Calculated properties

(10-10) Mo3Sb2V3 surface in R32, no. 155, 10.1 Å slab | r²SCAN | mean nearest-neighbour distance: 2.492 angstrom | geometric slab thickness excluding atomic radii: 8.661 angstrom | shortest nearest-neighbor distance: 2.293 angstrom
(110) NbRu4Ti3 surface in P4/mmm, no. 123, 6.5 Å slab | r²SCAN | mean nearest-neighbour distance: 2.612 angstrom | geometric slab thickness excluding atomic radii: 4.608 angstrom | shortest nearest-neighbor distance: 2.539 angstrom